Task: estimate the HSEsol result for RhZn8Si7Sb16 [I-4].
Answer: volumetric mass density 5.39 g/cm³ and formation energy with respect to competing phases 126 meV atom⁻¹

Q: What does r2SCAN give for Ge64F [P-43m] (non-spin-polarized)?
A: The volumetric mass density is 5.28 g/cm³, the cohesive energy of the solid is 3.86 eV atom⁻¹ and the density of states at the Fermi energy is 0.077 per eV per atom.

Q: What does r²SCAN+rVV10 give for Li2SnSiS4 [I-42m]?
A: The volumetric mass density is 3.06 g/cm³, the formation energy with respect to competing phases is 25 meV atom⁻¹ and the cohesive energy of the solid is 3.99 eV atom⁻¹.

Task: estimate the r2SCAN result for LiMg2Ga [Fm-3m].
Answer: volumetric mass density 2.87 g/cm³, formation energy with respect to competing phases 3 meV atom⁻¹, cohesive energy of the solid 2.16 eV atom⁻¹ and density of states at the Fermi energy 0.22 per eV per atom

Task: estimate the r²SCAN+rVV10 result for Sr3Nb4O12 [Im-3].
Answer: volumetric mass density 5.41 g/cm³, formation energy with respect to competing phases 2 meV atom⁻¹, cohesive energy of the solid 6.71 eV atom⁻¹ and density of states at the Fermi energy 0.19 per eV per atom

Q: What does r2SCAN give for MnCo [R-3m] (non-spin-polarized)?
A: The volumetric mass density is 9.32 g/cm³, the cohesive energy of the solid is 3.49 eV atom⁻¹ and the density of states at the Fermi energy is 1.652 per eV per atom.

Q: What does r2SCAN give for Cu2NiO3 [Pmmn]?
A: The volumetric mass density is 6.63 g/cm³, the formation energy with respect to competing phases is 44 meV atom⁻¹ and the cohesive energy of the solid is 4.35 eV atom⁻¹.

Task: estimate the r²SCAN+rVV10 result for Hf4CuSi4 [C2/m].
Answer: volumetric mass density 10.14 g/cm³, formation energy with respect to competing phases -9 meV atom⁻¹, cohesive energy of the solid 6.39 eV atom⁻¹ and density of states at the Fermi energy 0.32 per eV per atom

Q: What does r2SCAN give for Bi15Zr16AsO56 [R-3m]?
A: The volumetric mass density is 7.33 g/cm³ and the cohesive energy of the solid is 5.80 eV atom⁻¹.

Q: What does r²SCAN+rVV10 give for Ta3Se4 [P6_3/m]?
A: The volumetric mass density is 9.53 g/cm³, the formation energy with respect to competing phases is -2 meV atom⁻¹, the cohesive energy of the solid is 5.96 eV atom⁻¹ and the density of states at the Fermi energy is 0.41 per eV per atom.

Q: What does r²SCAN+U give for NbV3O8 [P2/m]?
A: The volumetric mass density is 4.92 g/cm³ and the formation energy with respect to competing phases is 7 meV atom⁻¹.

Task: estimate the r2SCAN result for Ca2Pd9Ge3 [C2/c].
Answer: volumetric mass density 8.98 g/cm³, formation energy with respect to competing phases -9 meV atom⁻¹, cohesive energy of the solid 4.42 eV atom⁻¹ and density of states at the Fermi energy 0.40 per eV per atom

Q: What does r2SCAN give for CaLaGa3OS6 [Cmm2]?
A: The volumetric mass density is 3.76 g/cm³, the formation energy with respect to competing phases is 1 meV atom⁻¹ and the cohesive energy of the solid is 4.58 eV atom⁻¹.

Task: estimate the r2SCAN result for BaTiTeO6 [P312].
Answer: volumetric mass density 4.98 g/cm³, formation energy with respect to competing phases -45 meV atom⁻¹ and cohesive energy of the solid 5.35 eV atom⁻¹

Task: estimate the r²SCAN+U result for NaV4O8 [Cm].
Answer: volumetric mass density 4.07 g/cm³ and formation energy with respect to competing phases 47 meV atom⁻¹

Q: What does r²SCAN+rVV10 give for La5Te5S2 [C2/m]?
A: The volumetric mass density is 5.81 g/cm³, the formation energy with respect to competing phases is 41 meV atom⁻¹, the cohesive energy of the solid is 5.33 eV atom⁻¹ and the density of states at the Fermi energy is 0.18 per eV per atom.

Q: What does r2SCAN give for ZrCdZn2 [P4/mmm] (non-spin-polarized)?
A: The volumetric mass density is 7.73 g/cm³, the cohesive energy of the solid is 2.64 eV atom⁻¹ and the density of states at the Fermi energy is 0.399 per eV per atom.

Task: estimate the r2SCAN result for Sr7Nb6O21 [R-3].
Answer: volumetric mass density 5.54 g/cm³, formation energy with respect to competing phases -2 meV atom⁻¹, cohesive energy of the solid 6.44 eV atom⁻¹ and density of states at the Fermi energy 0.12 per eV per atom

Q: What does r2SCAN give for Y2MgNi2 [Cmmm]?
A: The volumetric mass density is 5.09 g/cm³, the formation energy with respect to competing phases is -11 meV atom⁻¹, the cohesive energy of the solid is 4.19 eV atom⁻¹ and the density of states at the Fermi energy is 0.69 per eV per atom.

Task: estimate the r²SCAN+rVV10 result for Cs3Au3Bi2 [R-3m].
Answer: volumetric mass density 7.95 g/cm³, formation energy with respect to competing phases -19 meV atom⁻¹ and cohesive energy of the solid 2.81 eV atom⁻¹

Q: What does r2SCAN give for SmMg2Pt [Cmcm]?
A: The volumetric mass density is 7.35 g/cm³, the formation energy with respect to competing phases is -8 meV atom⁻¹ and the density of states at the Fermi energy is 0.57 per eV per atom.

As measured, Ge2SbTe4 (amorphous) has a density of 5.9 g/cm³ (film, X-ray reflectometry).
Task: estimate the r²SCAN+rVV10 result for Ge2SbTe4 [C2/m].
Answer: volumetric mass density 6.12 g/cm³, formation energy with respect to competing phases 87 meV atom⁻¹, cohesive energy of the solid 3.00 eV atom⁻¹ and density of states at the Fermi energy 0.36 per eV per atom

Q: What does r2SCAN give for La3Ni2Si3 [Cmcm]?
A: The volumetric mass density is 5.86 g/cm³, the formation energy with respect to competing phases is 33 meV atom⁻¹, the cohesive energy of the solid is 5.13 eV atom⁻¹ and the density of states at the Fermi energy is 0.53 per eV per atom.

In experiments on Na2ZrSi2O7 (P-1), the density is 3.39 g/cm³ (parakeldyshite, single crystal).
Q: What does r2SCAN give for parakeldyshite (Na2ZrSi2O7)?
A: The volumetric mass density is 3.41 g/cm³, the formation energy with respect to competing phases is -8 meV atom⁻¹ and the cohesive energy of the solid is 6.08 eV atom⁻¹.